ScGaO3 (space group C2/m), temperature: 300
functional: Boltzmann equation in r2SCAN
average lattice thermal conductivity at 300 K (r2SCAN): 21.9 W/(m·K)
lattice thermal conductivity along the least conductive direction at 300 K (BTE, r2SCAN): 15.35 W/(m·K)
ratio of maximum to minimum directional lattice thermal conductivity at 300 K from the Boltzmann transport equation with the r2SCAN functional: 2.09
⟨Γ/ω⟩ (phonon BTE, r2SCAN, 300 K): 0.99 %
fractional contribution of intermode tunnelling to κph at T = 300 K from the phonon Boltzmann equation in r2SCAN: 1.34 %

monoclinic RuYCaSrO₆ (space group No. 4), temperature: 300
functional: Boltzmann equation in r2SCAN
remark: without scattering by spins
average lattice thermal conductivity at 300 K (r2SCAN): 2.91 W/(m·K)
lattice thermal conductivity along the least conductive direction at 300 K (BTE, r2SCAN): 2.81 W/(m·K)
ratio of maximum to minimum directional lattice thermal conductivity at 300 K from the Boltzmann transport equation with the r2SCAN functional: 1.06

tetragonal ordered Mg₀.₅Hg₀.₅Te (space group No. 122), temperature: 300
functional: Boltzmann equation in r2SCAN
average lattice thermal conductivity at 300 K (r2SCAN): 0.799 W/(m·K)
lattice thermal conductivity along the least conductive direction at 300 K (BTE, r2SCAN): 0.79 W/(m·K)
ratio of maximum to minimum directional lattice thermal conductivity at 300 K from the Boltzmann transport equation with the r2SCAN functional: 1.04
⟨Γ/ω⟩ (phonon BTE, r2SCAN, 300 K): 4.46 %
fractional contribution of intermode tunnelling to κph at T = 300 K from the phonon Boltzmann equation in r2SCAN: 10.39 %

orthorhombic BiLa₃O₆ (space group No. 63), temperature: 300
functional: Boltzmann equation in r2SCAN
average lattice thermal conductivity at 300 K (r2SCAN): 4.04 W/(m·K)
lattice thermal conductivity along the least conductive direction at 300 K (BTE, r2SCAN): 2.41 W/(m·K)
ratio of maximum to minimum directional lattice thermal conductivity at 300 K from the Boltzmann transport equation with the r2SCAN functional: 2.38
⟨Γ/ω⟩ (phonon BTE, r2SCAN, 300 K): 3.19 %
fractional contribution of intermode tunnelling to κph at T = 300 K from the phonon Boltzmann equation in r2SCAN: 8.86 %

monoclinic SrGeSe₂ (space group No. 14), temperature: 300
functional: Boltzmann equation in r2SCAN
average lattice thermal conductivity at 300 K (r2SCAN): 2.07 W/(m·K)
lattice thermal conductivity along the least conductive direction at 300 K (BTE, r2SCAN): 1.19 W/(m·K)
ratio of maximum to minimum directional lattice thermal conductivity at 300 K from the Boltzmann transport equation with the r2SCAN functional: 2.42
⟨Γ/ω⟩ (phonon BTE, r2SCAN, 300 K): 1.73 %
fractional contribution of intermode tunnelling to κph at T = 300 K from the phonon Boltzmann equation in r2SCAN: 6.34 %

monoclinic YSr₂SbO₆ (space group No. 14), temperature: 300
functional: Boltzmann equation in r2SCAN
average lattice thermal conductivity at 300 K (r2SCAN): 3.37 W/(m·K)
lattice thermal conductivity along the least conductive direction at 300 K (BTE, r2SCAN): 3.24 W/(m·K)
ratio of maximum to minimum directional lattice thermal conductivity at 300 K from the Boltzmann transport equation with the r2SCAN functional: 1.10
⟨Γ/ω⟩ (phonon BTE, r2SCAN, 300 K): 2.50 %
fractional contribution of intermode tunnelling to κph at T = 300 K from the phonon Boltzmann equation in r2SCAN: 12.00 %

chalcopyrite SnCdP₂ (space group No. 122), temperature: 300
functional: Boltzmann equation in r2SCAN
average lattice thermal conductivity at 300 K (r2SCAN): 17.11 W/(m·K)
lattice thermal conductivity along the least conductive direction at 300 K (BTE, r2SCAN): 16.88 W/(m·K)
ratio of maximum to minimum directional lattice thermal conductivity at 300 K from the Boltzmann transport equation with the r2SCAN functional: 1.04
⟨Γ/ω⟩ (phonon BTE, r2SCAN, 300 K): 0.48 %
fractional contribution of intermode tunnelling to κph at T = 300 K from the phonon Boltzmann equation in r2SCAN: 0.60 %
measured: thermal conductivity = 14 W/(m K) (chalcopyrite, 300 K)

orthorhombic GaScMnS₄ (space group No. 74), temperature: 300
functional: Boltzmann equation in r2SCAN
remark: without scattering by electrons or spins
average lattice thermal conductivity at 300 K (r2SCAN): 5.83 W/(m·K)
lattice thermal conductivity along the least conductive direction at 300 K (BTE, r2SCAN): 5.43 W/(m·K)
ratio of maximum to minimum directional lattice thermal conductivity at 300 K from the Boltzmann transport equation with the r2SCAN functional: 1.18

rhombohedral YLa₃O₆ (space group No. 148), temperature: 300
functional: Boltzmann equation in r2SCAN
average lattice thermal conductivity at 300 K (r2SCAN): 7.22 W/(m·K)
lattice thermal conductivity along the least conductive direction at 300 K (BTE, r2SCAN): 6.52 W/(m·K)
ratio of maximum to minimum directional lattice thermal conductivity at 300 K from the Boltzmann transport equation with the r2SCAN functional: 1.16
⟨Γ/ω⟩ (phonon BTE, r2SCAN, 300 K): 2.18 %
fractional contribution of intermode tunnelling to κph at T = 300 K from the phonon Boltzmann equation in r2SCAN: 5.88 %